First-principles data

| formula | space group | system | measured | method | remark | calculated smallest direct gap [eV] |
|---|---|---|---|---|---|---|
| CuAu-ordered InGaSb2 | P-4m2 | - | Ga0.5In0.5Sb (alloy, F-43m): band gap 0.34 eV | r²SCAN | doubtful: the gap is so narrow that the bands may be crossed or inverted | 0.030 |
| HfZrO4 | P21 | -0.8% biaxial strain in the (100) plane | - | HSE06@PBE | - | 5.692 |